Calculated properties

compound & symmetry & case & method & remark & ²⁷Al principal hyperfine constant A$_{ii}$ (smallest in magnitude) [MHz] & intermediate-magnitude principal value of the ²⁷Al hyperfine tensor [MHz] & aluminum-27 A-tensor principal value with the largest magnitude [MHz] \\
\hline
alpha-aluminum oxide & R$\bar{3}$c & $\mathrm{V_{Al}}$–$\mathrm{Si_{Al}}$, charge -1, spin 1/2, about C1 symmetry, nucleus: Al with 6 O at 1.86 to 1.94 Å, 1.89 Å from the atom with the most spin & HSE06 & the isotropic part lacks core polarization & -17.3 & -20.5 & -20.8 \\
w-aluminum nitride & - & point defect $\mathrm{C_{N}}$, charge +1, spin 1, about C1 symmetry, nucleus: Al with 3 N at 1.86 to 1.89 Å and 1 C at 1.97 Å, 1.97 Å from the atom with the most spin & HSE06 & the isotropic part lacks core polarization & -19.7 & -22.9 & -23.3 \\